First-principles data

formula & symmetry & system & method & remark & result \\
\hline
breakup of surface-bound Ni(CO)$_{3}$ into adsorbed Ni(CO)$_{2}$ and CO fragments on the (111) face of NiSi & - & - & non-spin-polarized r²SCAN+rVV10//rev-vdW-DF2 in VASP & the same calculation in rev-vdW-DF2 missed its lab check; these minima needn't be the lowest & forward E$_{b}$ with the local minimum just ahead of the TS on the path as initial state -0.001 eV; reverse activation barrier from the local minimum immediately after the transition state 0.227 eV \\
InGaZnO$_{4}$ (amorphous, low density, 4.75 g/cm³) & - & Zn atom (bonded to 4 O; to 5 O without the defect; 3.34 Å from the defect) at interstitial H (charge +1; as a hydroxyl; nearest metals In at 2.6 Å, In at 2.6 Å, In at 3.0 Å, Ga at 3.0 Å and Zn at 3.3 Å) & HSE06 on r²SCAN geometries & such values missed their lab check; a learned potential made the glass & nuclear quadrupole coupling constant C_Q of ⁶⁷Zn -15.0 MHz \\
CH$_{2}$ on α-cristobalite SiO$_{2}$(101) with 4.9 single silanols per nm² & - & non-dissociative adsorption, θ = 0.61 nm⁻² & HSE06-D3//r²SCAN+rVV10 & the same calculation in r2SCAN+rVV10 missed its lab check; at best metastable, as a reacted form is lower in r2SCAN+rVV10 & E$_{ads}$ (negative for stable adsorption) -0.67 eV \\
the gas-phase reaction Ta(NtBu)F3 → Ta(NtBu)F2 + F & - & - & a collision-limit estimate on PBE0-D3(BJ) & not checked against measurements & common logarithm of an upper bound on the high-pressure-limit rate constant in s⁻¹ at 200 °C -48.9; common logarithm of an upper bound on the high-pressure-limit rate constant in s⁻¹ at 300 °C -37.2; common logarithm of an upper bound on the high-pressure-limit rate constant in s⁻¹ at 400 °C -29.0 \\
elementary step HCOOH* → HCOO* + H* on CH$_{2}$CHCH$_{2}$-covered Mo(110) with 2.7 preadsorbed CH$_{2}$CHCH$_{2}$ per nm² & - & lateral cell area: 1.12 nm² & harmonic transition-state theory on rev-vdW-DF2 & this method missed its lab check on clean surfaces' barriers; the barrier may be too high, as the path starts above the reactants' lowest state & lg(k$_{fwd}$/s⁻¹) at 200 °C 9.5; lg(k$_{fwd}$/s⁻¹) at 300 °C 10.3; lg(k$_{fwd}$/s⁻¹) at 400 °C 10.9; log10(k$_{rev}$/s⁻¹) at 300 °C, per site at unit coverages -3.3 \\
amorphous HfO2 with 6.7 OH per nm² & - & reaction O-[C4H12NSi]* + Hf(MeCp)2Me2 → O-Hf(MeCp)2Me* + [C4H12NSi]Me (Hf(MeCp)2Me2 = dimethylbis(methylcyclopentadienyl)hafnium) at a full inhibitor layer of bis(dimethylamino)dimethylsilane (bound by SiMe2(NMe2)2 + H* → SiC4H12N* + C2H7N; 1.7 per nm²), less one molecule per cell,, 1.19 nm² cell, gas at 10 Pa & transition-state theory on HSE06-D3(BJ)//r²SCAN+rVV10 & not checked against measurements; an unconfirmed saddle; one patch of a glass that a learned potential made; other bonds change too; with estimated vibrations & decadic logarithm of the rate coefficient in s⁻¹ for reaction out of the adsorbed state at 250 °C -18.6 \\
amorphous indium gallium zinc oxide with an atomic ratio of In:Ga:Zn = 1:3:2 & - & Ga atom (bonded to 4 O; 3.24 Å from the defect) at an O vacancy (charge +2; the missing O was bonded to 1 In, 1 Ga and 1 Zn; nearest metals Zn at 2.4 Å, In at 2.9 Å, Ga at 3.2 Å, Ga at 3.3 Å and Ga at 3.4 Å) & r2SCAN meta-GGA & such values missed their lab check; a learned potential made the glass & ⁷¹Ga quadrupole coupling C_Q (eQV_zz/h) -28.6 MHz; EFG asymmetry parameter η 0.87 \\
beta-silicon nitride & - & Ca atom occupying a Si lattice site, charge state -2, free-carrier scattering neglected, defect concentration 1 × 10²⁰ cm⁻³, T = 300 K, RTA & HSE06 (partly with r²SCAN force constants) + T-matrix and Boltzmann transport & the same calculation in r2SCAN missed its lab check on dopants that give free carriers; the defect's scattering is probably a little low; this method makes the pure crystal's conductivity far too high & phonon frequency at 50% cumulative lattice thermal conductivity 3.2 THz; MFP below which phonons contribute 50% of the lattice thermal conductivity 120 nm \\
ionizing electron–CF$_{3}$CH$_{2}$CH$_{3}$ collision producing CF$_{3}$ + C$_{2}$H$_{5}$⁺ + 2e in the gas phase & - & parent molecule: 1,1,1-trifluoropropane & ωB97M-V//ωB97X-D3(BJ) & - & thermochemical threshold E$_{th}$(0 K) 12.36 eV \\
gaseous WOCl4(C2H4)⁻ & - & doublet, anion of: tetrachloro(ethylene)oxotungsten & ωB97X-D3(BJ) & - & C2H4-W-O angle 180 degrees; minimum bond angle θ(Cl–W–Cl) 87 °; widest angle at tungsten between two W–Cl bonds 159 °; smallest angle between W–Cl and W–O bonds at the same W atom 101 °; θ$_{max}$(Cl–W–O) 104 ° \\
bare TiN(100) & - & reaction BuSH → SH* + C4H9* (BuSH = butanethiol), 1.16 nm² cell, gas at 10 Pa & transition-state theory on r²SCAN+rVV10 & this method missed its lab check on sticking probabilities; with estimated vibrations & log10 of the first-order pre-exponential factor for reaction of the adsorbed species in s⁻¹ at 250 °C 13.4; decadic logarithm of the rate coefficient in s⁻¹ for reaction out of the adsorbed state at 250 °C 4.7 \\
bare Si(100), with buckled dimers (p(2×2)) versus amorphous Si3N4 with 4.3 NH2 and 4.3 NH per nm² & - & initial uptake of methylsilane with no inhibitor, precursor partial pressure 10 Pa & transition-state theory on optB88-vdW//r²SCAN+rVV10 (no better than guessing on published processes) & r2SCAN+rVV10 missed its lab check on sticking probabilities; first steps on ideal surfaces, not a film's selectivity; one patch of a glass that a learned potential made; the slab has a lower form; this approach missed its lab check on selectivity; uptake on bare Si may be too low & Δlog₁₀(uptake rate) at 400 °C (bare Si minus Si$_{3}$N$_{4}$) 10.2; Δlog₁₀(uptake rate) at 500 °C (bare Si minus Si$_{3}$N$_{4}$) 9.0 \\
clean W(110) surface & - & HfCl4 adsorbed on a full inhibitor layer of pentanenitrile (bound by BuCN → C5H8N* + ½ H2; 2.7 per nm²), slab cell with a surface area of 1.48 nm² & rev-vdW-DF2//r²SCAN+rVV10 & not checked against measurements; it binds more strongly between the inhibitors & adsorption energy for molecular (undissociated) adsorption, negative if favorable -0.45 eV \\
Ag at the fcc Cu Σ19(331)[1-10] symmetric tilt grain boundary & - & solute coverage of one atom per 1.11 nm² & GGA-PBEsol & only its sign in r2SCAN was checked against measurements & Rice-Wang embrittlement energy per solute atom, signed negative for embrittlers and positive for cohesion enhancers, solute at its lowest-energy site on either fracture surface -0.39 eV \\
the first transition state in the aqueous cleavage of the B-F bond of [B(OH)F2-F]⁻ by water (helped by HF) & - & 3 further explicit waters, etchant at 1 mol/L, dissociative path; at this point: B-F breaks and H transfer & B3LYP-D4/C-PCM & - & B(central)–F(leaving) bond length 2.268 Å; absolute value of the imaginary frequency 81 cm^-1 \\
an O vacancy with added F near the interface of amorphous Al2O3 on amorphous InGaZnO4 & - & 1.6 Å into the amorphous InGaZnO4 from interface 2 & r2SCAN meta-GGA & one site in one model; includes a wider rearrangement of the stack; a lower structure may be missing; not checked against measurements & passivation energy with respect to molecular F$_{2}$ for E$_{F}$ at midgap of amorphous InGaZnO$_{4}$ (exothermic < 0) -3.37 eV; passivation reaction energy at the midgap Fermi level of amorphous InGaZnO$_{4}$, HF consumed and 1/2 H$_{2}$ formed (negative if exothermic) -0.55 eV \\
one W atom on free-standing pristine graphene & - & at the transition state for passing through & r²SCAN+rVV10 & - & vertical distance from the sheet midplane 0.49 Å; net atomic charge of W from Bader analysis 1.68 e; local magnetic moment on the W atom from Hirshfeld partitioning 0.75 Bohr magnetons; total magnetization 0 Bohr magnetons; d$_{min}$(W–C) 1.92 Å; structural deformation energy of the sheet 13.49 eV \\
amorphous Ga-Zn mixed oxide with a molar Ga-to-Zn ratio of 1:1 & - & Ga atom (bonded to 4 O; 1.76 Å from the defect) at an O vacancy (charge +2; the missing O was bonded to 2 Ga and 2 Zn; nearest metals Ga at 1.8 Å, Ga at 2.4 Å, Zn at 2.5 Å, Zn at 2.8 Å and Zn at 2.8 Å) & r2SCAN meta-GGA & such values missed their lab check; a learned potential made the glass; includes a lasting rearrangement of the glass & ⁷¹Ga quadrupole coupling C_Q (eQV_zz/h) -15.7 MHz; EFG asymmetry parameter η 0.48 \\
isolated Al⁰–Rb⁰ atom pair & - & lowest state found, referenced to the free atoms & scalar-relativistic ωB97M-V & not checked against measurements & interaction energy at a separation of 0.2 Å 9111.3 eV; interaction energy at a separation of 0.25 Å 5679.0 eV; interaction energy at a separation of 0.3 Å 3699.9 eV; interaction energy at a separation of 0.35 Å 2526.6 eV; interaction energy at a separation of 0.4 Å 1803.5 eV; interaction energy at a separation of 0.45 Å 1335.1 eV \\
gas-phase reaction HfCl3(OEt) → HfCl3 + OEt & - & - & ωB97M(2)//PBE0-D3(BJ) & not checked against measurements & bond strength as the dissociation enthalpy at T = 298 K 519.0 kJ/mol \\
ion-pair production in the gas phase (e + ZrH$_{3}$Cl → ZrH$_{3}$⁺ + Cl⁻ + e) & - & - & ωB97M-V//ωB97X-D3(BJ) & not checked against measurements & thermochemical threshold E$_{th}$(0 K) 9.09 eV \\
Al(CH$_{3}$)$_{3}$Cl* dissociation to Al(CH$_{3}$)$_{2}$Cl* + CH$_{3}$* on RuAl(100)-Al & - & - & harmonic transition-state theory on r²SCAN+rVV10//rev-vdW-DF2 & the same calculation in rev-vdW-DF2 missed its lab check on barriers; an adsorbate has partly split; only an estimate, as no saddle converged & lg(k$_{fwd}$/s⁻¹) at 200 °C 7.9; lg(k$_{fwd}$/s⁻¹) at 300 °C 8.8; lg(k$_{fwd}$/s⁻¹) at 400 °C 9.5 \\
aluminum nitride & - & Al monovacancy, charge -1, spin 1, about Cs symmetry, nucleus: Al with 4 N at 1.87 to 1.93 Å, 1.87 Å from the atom with the most spin, mean of 2 alike & DD-PBE0 on HSE06 geometries & the isotropic part lacks core polarization & ²⁷Al isotropic hyperfine coupling constant -13.7 MHz; b(²⁷Al) = (A$_{∥}$ − A$_{iso}$)/2 0.47 MHz \\
zinc-blende SiGe & F-43m & vacancy of Si, an ordered alloy, charge +1, spin 1/2, about C3v symmetry, nucleus: Si with 4 Ge at 2.40 to 2.41 Å, 6.11 Å from the atom with the most spin, mean of 3 alike & r²SCAN on HSE06 geometries & sensitive to the k-mesh & Voronoi spin population of the atom 0.018 electrons \\